According to rMS-RPBEl, Se substituting for S in CoAsS in Pmn21 (1 in 8) (remark: doubtful: it includes the strain energy of another functional's geometry) has a substitutional energy of 0.3 eV.

According to r2SCAN, Zn substituting for Ga in CuHg2GaSe4 in I-4 (1 in 5) has a substitutional energy of 0.4 eV.

At the PET-OMat-S (machine-learned potential) level, Ca substituting for Ba in cubic perovskite BaNbO3 in Pm-3m (1 in 8) shows a substitutional energy of 0.6 eV.

According to PBEsol, the S_O defect in double perovskite Ba2ScSbO6 (1 out of 24) has a substitutional energy of 4.1 eV.

At the PBEsol level, the O_N defect (next to 3 Hf, 1 Sc and 2 Zr) in ScHf2ZrN4 in P2/m (1 out of 16) shows a substitutional energy of -1.3 eV.

At the r2SCAN level, Na substituting for Pb (next to 6 Te) in Pb5STe4 in C2/m (1 in 15) shows a substitutional energy of -0.4 eV.

According to r2SCAN+rVV10, the Bi_Sn defect (site 2 of 2) in ZrTiSn2Se8 in P3m1 (1 out of 6) has a substitutional energy of 1.1 eV.

According to r2SCAN+D3(BJ), the Te_Br defect in H6AlO4Br in C2/c (1 out of 4) has a substitutional energy of 3.2 eV.

According to PBEsol, the In_Ga defect (8-fold site) in Y2Pt4ZnGa3 in C222 (1 out of 9) has a substitutional energy of 0.4 eV.

At the HSE06 level, Au substituting for Ag in Ti3AgCu4 in Pmm2 (1 in 4) (remark: doubtful: it includes the strain energy of another functional's geometry) shows a substitutional energy of -0.8 eV.

At the LDA level, In substituting for Pb in Rb4PbBr6 in R-3c (1 in 4) (remark: doubtful: it includes the strain energy of another functional's geometry) shows a substitutional energy of 0.6 eV.

According to r2SCAN+rVV10, the O_S defect (site 1 of 3) in Ti3InS6 in P-3m1 (1 out of 24) has a substitutional energy of -1.9 eV.

According to HSE06, S substituting for O (next to 1 Fe) in K2NaFeO3 in Cmme (1 in 12) (remark: doubtful) has a substitutional energy of 1.2 eV.

According to r2SCAN, the Mg_Ge defect in Mn2CoGe in F-43m (1 out of 8) has a substitutional energy of 0.3 eV.

According to PET-OMat-S (machine-learned potential), the Ga_Si defect (site 1 of 3) in TiCo6Si6 in P-31m (1 out of 18) has a substitutional energy of 0.9 eV.

At the r2SCAN level, the Ag_Cd defect (site 5 of 7) in Cd7Se6Te in R3m (1 out of 21) shows a substitutional energy of 2.0 eV.

According to PET-OMAD-S (machine-learned potential), the Nb_Ta defect in TaV2Si6 in C222 (1 out of 4) has a substitutional energy of -0.2 eV.

According to r2SCAN, the P_Ge defect (next to 4 Ge) in GeSi2 in P-3m1 (1 out of 16) (remark: doubtful) has a substitutional energy of 0.4 eV.

At the vdW-DF level, the S_Te defect (site 3 of 4) in Cd2ZnSeTe2 in P3m1 (1 out of 16) (remark: doubtful: it includes the strain energy of another functional's geometry) shows a substitutional energy of -1.0 eV.

According to HSE06, the Ti_Zr defect in Zr2Pd9Ge in P4/mmm (1 out of 4) has a substitutional energy of 1.0 eV.

At the r2SCAN+rVV10 level, S substituting for O (site 4 of 5) in ScAlTiO5 in Cmc21 (1 in 30) shows a substitutional energy of 3.7 eV.

According to PET-OMat-S (machine-learned potential), the Al_Pt defect in PuPt2 in Fd-3m (1 out of 16) has a substitutional energy of -0.8 eV.

At the PBEsol level, the S_N defect in Y4CNSe2 in P2/m (1 out of 4) shows a substitutional energy of -0.8 eV.

According to r2SCAN, the H_O defect (5-fold site) in Ba4Ta2O9 in P6_3/m (1 out of 18) has a substitutional energy of 5.5 eV.

According to MS-B86bl, the Cl_O defect (next to 3 V) in CaV2O5 in P2_1/m (1 out of 20) (remark: doubtful: it includes the strain energy of another functional's geometry) has a substitutional energy of 4.1 eV.

According to r2SCAN, the Pd_Ti defect in β-aluminium titanate (1 out of 6) has a substitutional energy of 9.7 eV.

According to LDA, the P_Se defect (site 2 of 2) in Ge3Se2Te in P3m1 (1 out of 8) (remark: doubtful: it includes the strain energy of another functional's geometry) has a substitutional energy of 0.8 eV.

At the PET-OMat-S (machine-learned potential) level, Ru substituting for Ti (site 2 of 2) in γ-Ti3O5 in C2/c (1 in 12) shows a substitutional energy of 4.8 eV.

According to r2SCAN, the Cl_Te defect (site 2 of 2) in Cd4STe3 in Pmm2 (1 out of 12) has a substitutional energy of 0.3 eV.

According to HSE06, the Mg_P defect in a sheet of AgP2VS6 (1 out of 4) (remark: not the ground state) has a substitutional energy of 1.3 eV.

According to LDA, W substituting for Hf in HfRuGa5 in P4/mmm (1 in 4) (remark: doubtful: it includes the strain energy of another functional's geometry) has a substitutional energy of 2.8 eV.

According to HSE06, Zn substituting for Mg in MgPt2 in I41/amd (1 in 8) has a substitutional energy of 0.8 eV.